First-principles data

PBE+D3 gives ordered HgSe<sub>0.5</sub>Te<sub>0.5</sub> (R3m) a mean atomic volume of 32 Å3/atom. LDA+U gives Cu<sub>2</sub>ZnSiO<sub>4</sub> (P-3m1) a largest local magnetic moment (spin contribution) of 0.001 μB. HSE06@PBE predicts that a free-standing 2D crystal of SnO (stannous oxide) (uniaxial ΔL/L<sub>0</sub> = +2% along the in-plane direction orthogonal to a shortest lattice vector) has an E<sub>vac</sub> − E<sub>VBM</sub> of 6.0 eV. DFT (r2SCAN) gives AgCuIn<sub>2</sub> (Pmm2) (at a pressure of 16 GPa) a longest In–neighbour distance in the first coordination sphere of 3.079 angstrom and a volumetric change of -14.36 %. DFT (PBE) gives LiLaPbP<sub>2</sub> (Pmmm) ((001) in-plane biaxial strain of -1.5%) a mean atomic volume of 22 Å3/atom. DFT (r2SCAN) gives BaVSe<sub>3</sub> (P6<sub>3</sub>/mmc) (ferromagnetically ordered) a net magnetic moment μ of 0.2 μB per atom. PBE+D3 gives ordered In<sub>0.5</sub>Ga<sub>0.5</sub>Sb (P3m1) ((0001)-plane biaxial strain: +2%, cell clamped out of plane) an energy difference ΔE with respect to the unstrained lattice of 8.131 meV per atom and a half-trace of the in-plane stress tensor (compression negative) of 1.946 GPa. DFT (LDA) predicts that PrAlGe (I4<sub>1</sub>md) has an enthalpy of formation of -0.6 eV per atom.